Simulation summary

α-cristobalite SiO2(101) surface with 4.9 single silanol groups per nm², band of the O-H stretch of OH bonded to Ta (one mode per cell) at the reacting site after the step Ta-O-H* + HfCl4 → Ta-O-HfCl3* + HCl (earlier: TaCl5 binds at O-H and loses Cl as HCl, then H2O replaces the grafted group's Cl with OH, releasing HCl (four times)), supercell cross-section 1.6 nm²
functional: rev-vdW-DF2
remark: the product may have lower forms
mean length of the stretching bonds: 0.971 Å

Si0.5Ge0.5(100), with OH on each dimer's Si and H on its Ge, on alternate sides of the row, band of the Mo-O stretch of O bonded to Mo and Si (mixed with the Si-O stretch of O bonded to Mo and Si; one mode per cell) at the reacting site after the step O-H* + MoO2Cl2 → O-MoO2Cl* + HCl, 1.2 nm² cell
functional: rev-vdW-DF2
remark: one random arrangement of the alloy; the product may have lower forms
mean length of the stretching bonds: 1.840 Å

bare Ru(0001), band of the symmetric Ru-O stretch of OH bonded to three Ru (one mode per cell) at the reacting site after the step H2O → OH* + H* (H2O dissociates at a bond to H), 1.0 nm² cell
functional: r²SCAN+rVV10
remark: the product may have lower forms
mean length of the stretching bonds: 2.176 Å
Cartesian force constant between the bond's two atoms (along the bond): 3.9 eV/Å²

a-InGaZnO4 terminated by OH at an areal density of 6.9 nm⁻², band of the O-H stretch of hydrogen-bonded OH bonded to Ga and In (the higher in wavenumber of 2 such; one mode per cell) at the reacting site before the step O-H* + O-SiH2(NEt2)* → (O)2SiH2* + HNEt2 (earlier: SiH2(NEt2)2 binds at O-H and loses NEt2 as HNEt2), supercell cross-section 1.2 nm²
functional: rev-vdW-DF2
remark: one small patch, and a learned potential made the glass
mean length of the stretching bonds: 0.994 Å

otherwise H-passivated (111) surface of Si, band of the Si-H stretch of SiH bonded to three Si (2 modes per cell) at the reacting site after the step SiHCl3(g) → SiHCl2* + Cl* (at two neighbouring top atoms (bare Si and bare Si)), supercell cross-section 1.2 nm²
functional: r²SCAN+rVV10
remark: the product may have lower forms
mean length of the stretching bonds: 1.489 Å
Cartesian force constant between the bond's two atoms (along the bond): 16.3 eV/Å²

adsorbate-free Ir(111), band of the C-C stretch of CH3 bonded to C (mixed with the antisymmetric deformation of CH3 bonded to C; one mode per cell) at the reacting site after the step Pt(MeCp)Me3 → Pt(MeCp)Me2* + Me*, supercell cross-section 1.0 nm²
functional: rev-vdW-DF2
remark: other bonds also changed, which the equation doesn't show; the product may have lower forms
mean length of the stretching bonds: 1.477 Å

adsorbate-free Mo(110), band of the antisymmetric C-H stretch of CH3 bonded to C (4 modes per cell) at the reacting site after the step AlMe2(OiPr) → AlMe(OiPr)* + Me*, supercell cross-section 1.1 nm²
functional: rev-vdW-DF2
remark: the product may have lower forms
mean length of the stretching bonds: 1.102 Å

β-Si3N4(0001) (NH2: 6.0 nm⁻², NH: 6.0 nm⁻²), band of the Mo-N stretch of N bonded to Mo and Si (mixed with the twist of NH2 bonded to two Si; Si-N stretch of N bonded to Mo and Si; one mode per cell) at the reacting site after the step N-MoF5* + N2H4 → N-MoF4(NHNH2)* + HF (earlier: MoF6 binds at N-H and loses F as HF; one surface proton had also moved), supercell cross-section 1.5 nm²
functional: rev-vdW-DF2
remark: the product may have lower forms
mean length of the stretching bonds: 1.779 Å

(-111) facet of monoclinic HfO2 hydroxylated to 2.3 terminal and 2.3 bridging OH sites per nm², band of the O-H stretch of hydrogen-bonded OH bonded to two Hf (one mode per cell) at the reacting site after the step O-H* + HfCp2Cl2 → O-Hf(C5H5)2Cl* + HCl, supercell cross-section 1.3 nm²
functional: GGA-PBEsol
remark: the product may have lower forms
mean length of the stretching bonds: 1.000 Å

bare Al(111), band of the C-C stretch of CH bonded to two C (mixed with the bend of CH bonded to Al and two C; bend of CH bonded to two C and Ru; the 4th highest in wavenumber of 4 such; one mode per cell) at the reacting site after the step RuCp2 → Ru(C5H5)* + C5H5*, 1.1 nm² cell
functional: r²SCAN+rVV10
remark: the product may have lower forms
mean length of the stretching bonds: 1.420 Å
Cartesian force constant between the bond's two atoms (along the bond): 27.6 eV/Å²
share of the named motion in the band: 26 %

clean Si0.75Ge0.25(001)-2×1, band of the symmetric P-H stretch of PH2 bonded to Si (one mode per cell) at the reacting site after the step PH3(g) → PH2* + H* (at the two atoms of one dimer (bare Si and bare Si)), 2.4 nm² cell
functional: r²SCAN+rVV10
remark: the product may have lower forms
mean length of the stretching bonds: 1.425 Å
Cartesian force constant between the bond's two atoms (along the bond): 19.4 eV/Å²

Cl/Ge(001)-(2×1) (fully covered apart from the reacting sites), band of the Ge-Si stretch of SiH3 bonded to Ge (one mode per cell) at the reacting site after the step SiH4(g) → SiH3* + H* (at the two atoms of one dimer (bare Ge and bare Ge)), supercell cross-section 2.6 nm²
functional: rev-vdW-DF2
remark: the product may have lower forms
mean length of the stretching bonds: 2.415 Å

hydroxylated (0001) surface of α-Al2O3 at a bridging OH coverage of 15.3 nm⁻², band of the Al-O stretch of OH bonded to two Al (mixed with the Al-O stretch of OH bonded to two Al and Ti; the lower in wavenumber of 2 such; one mode per cell) at the reacting site after the step O-SiMe3* + TiCl4 → O-TiCl3* + SiMe3Cl (earlier: SiMe3(NMe2) binds at O-H and loses NMe2 as HNMe2), supercell cross-section 1.4 nm²
functional: GGA-PBEsol
remark: the product may have lower forms
mean length of the stretching bonds: 1.855 Å

adsorbate-free W(110), band of the antisymmetric Mo-C stretch of C bonded to Mo and O (mixed with the skeletal bend at C bonded to Mo and O; 2 modes per cell) at the reacting site after the step Mo(CO)6 → Mo(CO)5* + CO*, supercell cross-section 1.1 nm²
functional: r²SCAN+rVV10
remark: the product may have lower forms
mean length of the stretching bonds: 2.038 Å
Cartesian force constant between the bond's two atoms (along the bond): 6.6 eV/Å²
share of the named motion in the band: 39 %

adsorbate-free Rh(111), band of the symmetric Rh-Si stretch of SiH bonded to three Rh (one mode per cell) at the reacting site before the step SiH3* → SiH2* + H* (earlier: SiH4 dissociates at its bond to H), supercell cross-section 1.0 nm²
functional: rev-vdW-DF2
remark: two H had left the Si atom beforehand, which the equation doesn't show
mean length of the stretching bonds: 2.297 Å